First-principles data

## amorphous Hf0.8Al0.11Zr0.09OxNy (N/(N+O) = 0.19)
r²SCAN+rVV10 results
remark: a learned potential made the glass
electronic contribution to the dielectric constant: 4.82
ε_static: 21.2

## amorphous Al0.86La0.08Y0.06OxNy (N/(N+O) = 0.3)
r²SCAN+rVV10 results
remark: a learned potential made the glass
electronic contribution to the dielectric constant: 3.48
ε_static: 10.6

## amorphous Zn74Mg15Ge11 oxide
r²SCAN+rVV10 results
remark: a learned potential made the glass
electronic contribution to the dielectric constant: 3.80
ε_static: 11.2

## amorphous Si0.66Al0.34O1.83
r²SCAN+rVV10 results
remark: a learned potential made the glass
electronic contribution to the dielectric constant: 2.29
ε_static: 4.77

## amorphous Se0.5As0.3Te0.2
r²SCAN+rVV10 results
remark: a learned potential made the glass
electronic contribution to the dielectric constant: 9.86
ε_static: 15.2

## amorphous Hf61Ta17Zr17Pb5 oxide
r²SCAN+rVV10 results
remark: a learned potential made the glass
electronic contribution to the dielectric constant: 4.46
ε_static: 21.9

## amorphous Ti0.67Nb0.25Si0.08O2.125
r²SCAN+rVV10 results
remark: a learned potential made the glass
electronic contribution to the dielectric constant: 5.09
ε_static: 25.3

## amorphous B0.47Al0.33Si0.2OxNy (N/(N+O) = 0.45)
r²SCAN+rVV10 results
remark: a learned potential made the glass
electronic contribution to the dielectric constant: 3.00
ε_static: 6.35

## amorphous Ge50Sb11Se39
r²SCAN+rVV10 results
remark: a learned potential made the glass
electronic contribution to the dielectric constant: 16.4
ε_static: 32.8

## amorphous In0.88Si0.06Sn0.06O1.56
r²SCAN+rVV10 results
remark: a learned potential made the glass
electronic contribution to the dielectric constant: 4.32
ε_static: 15.2

## amorphous Si60La21B19 oxide
r²SCAN+rVV10 results
remark: a learned potential made the glass
electronic contribution to the dielectric constant: 2.63
ε_static: 8.09

## amorphous Sn0.65In0.24Zn0.11O1.77
r²SCAN+rVV10 results
remark: a learned potential made the glass
electronic contribution to the dielectric constant: 4.36
ε_static: 16.5